Calculated properties

| crystal | system | theory | remark | result |
|---|---|---|---|---|
| amorphous SiO₂ with 4.1 OH/nm² | MoO2Cl2 adsorbed on a full inhibitor layer of pinacolborane (bound by HBpin + H* → BC6H12O2* + H2; 2.8 per nm²), 1.45 nm² cell | transition-state theory on HSE06-D3(BJ)//r²SCAN+rVV10 | not checked against measurements; one patch of a glass that a learned potential made; the reference layer relaxed to a lower form; the slab has a lower form; with estimated vibrations | log10[k_des,mol (s⁻¹)] at 250 °C 12.6 |
| hydroxylated monoclinic ZrO2(-111), with 4.5 bridging OH per nm² | bis(ethylcyclopentadienyl)ruthenium adsorbed on a full inhibitor layer of bis(dimethylamino)dimethylsilane (bound by SiMe2(NMe2)2 + H* → SiC4H12N* + C2H7N; 2.3 per nm²), 1.33 nm² cell | transition-state theory on HSE06-D3(BJ)//r²SCAN+rVV10 | not checked against measurements; the reference layer relaxed to a lower form; with estimated vibrations | log10[k_des,mol (s⁻¹)] at 150 °C 11.8 |
| bare Ru(0001) slab | tetrakis(ethylmethylamido)hafnium adsorbed on a full inhibitor layer of (dimethylamino)trimethylsilane (bound by SiMe3(NMe2) → SiC5H14N* + ½ H2; 1.9 per nm²), 1.57 nm² cell | transition-state theory on optB88-vdW//r²SCAN+rVV10 | not checked against measurements; with estimated vibrations | log10[k_des,mol (s⁻¹)] at 150 °C 11.3; log10[k_des,mol (s⁻¹)] at 250 °C 13.0 |
| amorphous Al2O3 with 7.2 OH per nm² | MoO2Cl2 adsorbed on a full inhibitor layer of 1-octanethiol (bound by OctSH + OH* → C8H17S* + H2O; 4.5 per nm²), 1.11 nm² cell | transition-state theory on optB88-vdW//r²SCAN+rVV10 | not checked against measurements; one patch of a glass that a learned potential made; the slab has a lower form; with estimated vibrations | log10[k_des,mol (s⁻¹)] at 250 °C 12.9 |
| pristine (100) surface of TiN | (2,4-dimethylpentadienyl)(ethylcyclopentadienyl)ruthenium adsorbed on a full inhibitor layer of trimethoxy(propyl)silane (bound by Si(nPr)(OMe)3 → SiC5H13O2* + CH3O*; 1.7 per nm²), 1.78 nm² cell | transition-state theory on r²SCAN+rVV10 | not checked against measurements; its electronic state is in doubt; with estimated vibrations | log10[k_des,mol (s⁻¹)] at 150 °C 12.5 |
| bare W(110) slab | HfCl4 adsorbed on a full inhibitor layer of butylamine (bound by BuNH2 → C4H10N* + ½ H2; 6.1 per nm²), less one molecule per cell,, 1.48 nm² cell | transition-state theory on optB88-vdW//r²SCAN+rVV10 | not checked against measurements; with estimated vibrations | log10[k_des,mol (s⁻¹)] at 150 °C 11.2; log10[k_des,mol (s⁻¹)] at 250 °C 12.2; log10[k_des,mol (s⁻¹)] at 350 °C 12.9 |
| bare Cu(111) slab | MoO2Cl2 adsorbed on a full inhibitor layer of acetylacetone (enol) (bound by Hacac → C5H7O2* + ½ H2; 2.7 per nm²), 1.48 nm² cell | transition-state theory on rev-vdW-DF2//r²SCAN+rVV10 | not checked against measurements; the adsorbed precursor is ionized, so this holds only at about one per cell; with estimated vibrations | log10[k_des,mol (s⁻¹)] at 250 °C 12.4 |
| amorphous Si₃N₄ with 4.3 NH₂ and 4.3 NH per 100 Å² of surface | tricarbonyl(trimethylenemethane)ruthenium adsorbed on a full inhibitor layer of HCOOH (bound by HCOOH + NH2* → CHO2* + NH3; 4.3 per nm²), less one molecule per cell,, 1.16 nm² cell | transition-state theory on rev-vdW-DF2//r²SCAN+rVV10 | not checked against measurements; one patch of a glass that a learned potential made; the slab has a lower form; with estimated vibrations | log10[k_des,mol (s⁻¹)] at 150 °C 12.5 |